DFT results

formula & space group & theory & remark & formation energy [eV per atom] & experiment \\
\hline
La2Ru2GeSi & P4mm & vdW-DF2 & doubtful: it includes the strain energy of another functional's geometry & -0.57 & - \\
Mg3N2 & R-3c & r²SCAN & - & -0.86 & Mg3N2 (Ia-3): formation enthalpy = -481.9 kJ/mol (298 K) \\
MgHgZn2S4 & R3m & MACE-MPA-0 (machine-learned potential) & - & -0.77 & - \\
BaCaMg & I4mm & PBEsol+SOC & doubtful: it includes the strain energy of another functional's geometry & -0.03 & - \\
LuAlO3 & Pmc21 & vdW-DF-cx & doubtful: it includes the strain energy of another functional's geometry & -3.53 & - \\
PdAuNi2Sn8 & I4/mmm & PET-OMat-S (machine-learned potential) & - & -0.19 & - \\
SrYAgSeTe2 & Cmcm & WC & doubtful: it includes the strain energy of another functional's geometry & -1.32 & - \\
Lu2Ni2GeSi & P-6m2 & PET-OMat-S (machine-learned potential) & - & -0.77 & - \\
tetragonal SiS2 & I-42d & RPA@r²SCAN & - & -0.86 & SiS2 (Ibam): formation enthalpy = -250.6 kJ/mol (298 K) \\
Li4AgCl5 & R-3m & r²SCAN & - & -1.78 & - \\
Hf3TaNi2 & Fmm2 & PBEsol & - & -0.31 & - \\
SnZrSe4 & I-4 & PET-OMat-S (machine-learned potential) & - & -0.65 & - \\
SrMgO2 & P4/nmm & r²SCAN & - & -2.92 & - \\
BaCuBSe3 & C2/m & MS1 & doubtful: it includes the strain energy of another functional's geometry & -0.80 & - \\
SrInGaSe4 & I222 & MACE-MPA-0 (machine-learned potential) & - & -1.01 & - \\
Y4SbS3 & I4/mmm & BEEF-vdW & - & -1.74 & - \\